First-principles data

crystal; symmetry; system; theory; mobility of electrons at 600 K by AMSET along the second-best axis [cm²/(V s)]; share of polar phonons in the pure crystal's scattering of electrons at 600 K [%]; rate at which polar phonons scatter electrons in the pure crystal at 600 K [per ps]; mobility with 10¹⁹ electrons per cm³ at 600 K by AMSET [cm²/(V s)]; conductivity with 10¹⁹ electrons per cm³ at 600 K by AMSET [S/cm]; peak power factor with electrons at 600 K by AMSET along the best axis [μW/(cm K²)]
YCuTe2; P3m1; temperature: 600, carriers: electrons, doping: 19; DFT (r2SCAN); 30; 95; 118.5; 21; 33; 60.0
Cu2ZrSe3; C2/m; temperature: 600, carriers: electrons, doping: 19; DFT (r2SCAN); 14; 96; 104.0; 18; 29; 32.1
MgSb2; I4_122; temperature: 600, carriers: electrons, doping: 19; DFT (r2SCAN); 129; 83; 47.9; 89; 142; 51.5
Tl2HfTe3; P21/m; temperature: 600, carriers: electrons, doping: 19; DFT (r2SCAN); 3; 97; 244.2; 9; 81; 19.2
SrCu2O2; I41/amd; temperature: 600, carriers: electrons, doping: 19; r²SCAN+U; 2; 98; 433.4; 4; 6; 5.7
Ba3In2P4; C2/c; temperature: 600, carriers: electrons, doping: 19; DFT (r2SCAN); 6; 95; 258.4; 7; 11; 12.0
In4Se3; Pnnm; temperature: 600, carriers: electrons, doping: 19; DFT (r2SCAN); 99; 97; 90.8; 95; 152; 12.4
chalcopyrite lithium gallium ditelluride; I-42d; temperature: 600, carriers: electrons, doping: 19; DFT (r2SCAN); 12; 88; 143.1; 8; 13; 14.7